Simulation summary

fragmentation of gaseous CoF(OH) into CoF and OH⁻ upon electron capture / r2SCAN-D4//ωB97X-D3(BJ) (remark: not checked against measurements; a ground state's spin is unsure) / thermochemical reaction threshold ΔE(0 K) 2.70 eV
the gas-phase dissociative electron attachment e⁻ + ZrCl2(OiPr) → ZrCl2 + OiPr⁻ / B2GP-PLYP-D3(BJ)//ωB97X-D3(BJ) (remark: not checked against measurements) / thermochemical reaction threshold ΔE(0 K) 3.70 eV
electron-impact fragmentation of TeHBr gas into the cation TeH⁺ and the atomic anion Br⁻ / r2SCAN-D4//ωB97X-D3(BJ) (remark: not checked against measurements) / thermochemical reaction threshold ΔE(0 K) 7.80 eV
gas-phase dissociative electron attachment e⁻ + Te(NHMe)2 → Te(NHMe)⁻ + NHMe / ωB97M-V//ωB97X-D3(BJ) (remark: not checked against measurements) / thermochemical reaction threshold ΔE(0 K) 0.45 eV